{"formula": "InGaSSe", "sg": "R3m", "case": "+0.8% biaxial strain in the (0001) plane", "xc": "HSE06+D3", "a [Å]": 3.830, "unit-cell parameter c [Å]": 49.39, "crystallographic density D_x [g/cm³]": 4.692, "average distance from each atom to its closest neighbor [Å]": 2.498, "smallest first-neighbour distance of gallium [Å]": 2.408, "maximum first-shell bond length around gallium [Å]": 2.631}
{"formula": "Pb5S4Se", "sg": "I4/m, no. 87", "xc": "r2SCAN", "V/N [Å^3/atom]": 27}
{"formula": "Pt7In3", "sg": "C2/m", "xc": "vdW-DF-cx", "density of states within about 0.2 eV of the Fermi energy [states/eV per atom]": 0.551}
{"formula": "Zr3HfO8", "sg": "C222, no. 21", "case": "keeping the HfTi3O8 lattice", "xc": "LAK", "hole conductivity effective mass (directional harmonic mean) [mₑ]": 1.194}